Calculated properties

At the G0W0@ωB97X-D3(BJ)//ωB97X-D3(BJ) level, gaseous AlF3(py) (name: trifluoro(pyridine)aluminium) (remark: not checked against measurements) shows a binding energy of occupied level 14 (counted from the highest, with levels of like energy grouped) of 17.5 eV, a binding energy of occupied level 15 (counted from the highest, with levels of like energy grouped) of 17.7 eV, a binding energy of occupied level 16 (counted from the highest, with levels of like energy grouped) of 19.4 eV, a binding energy of occupied level 17 (counted from the highest, with levels of like energy grouped) of 22.1 eV, a binding energy of occupied level 18 (counted from the highest, with levels of like energy grouped) of 25.7 eV and a binding energy of occupied level 19 (counted from the highest, with levels of like energy grouped) of 26.7 eV.
According to G0W0@ωB97X-D3(BJ)//ωB97X-D3(BJ), gaseous AlCl2(NHMe) (name: dichloro(methylamido)aluminium) (remark: not checked against measurements) has a binding energy of occupied level 14 (counted from the highest, with levels of like energy grouped) of 27.4 eV.
According to G0W0@ωB97X-D3(BJ)//ωB97X-D3(BJ), gaseous ZnMe(hfac) (name: (hexafluoroacetylacetonato)(methyl)zinc) (remark: not checked against measurements) has a binding energy of occupied level 14 (counted from the highest, with levels of like energy grouped) of 17.2 eV, a binding energy of occupied level 15 (counted from the highest, with levels of like energy grouped) of 17.2 eV, a binding energy of occupied level 16 (counted from the highest, with levels of like energy grouped) of 17.3 eV, a binding energy of occupied level 17 (counted from the highest, with levels of like energy grouped) of 17.3 eV, a binding energy of occupied level 18 (counted from the highest, with levels of like energy grouped) of 17.3 eV and a binding energy of occupied level 19 (counted from the highest, with levels of like energy grouped) of 18.3 eV.
According to G0W0@ωB97X-D3(BJ)//ωB97X-D3(BJ), gaseous SnF4(py) (name: tetrafluoro(pyridine)tin) (remark: not checked against measurements) has a binding energy of occupied level 14 (counted from the highest, with levels of like energy grouped) of 17.5 eV, a binding energy of occupied level 15 (counted from the highest, with levels of like energy grouped) of 17.7 eV, a binding energy of occupied level 16 (counted from the highest, with levels of like energy grouped) of 18.2 eV, a binding energy of occupied level 17 (counted from the highest, with levels of like energy grouped) of 19.5 eV, a binding energy of occupied level 18 (counted from the highest, with levels of like energy grouped) of 22.1 eV and a binding energy of occupied level 19 (counted from the highest, with levels of like energy grouped) of 25.7 eV.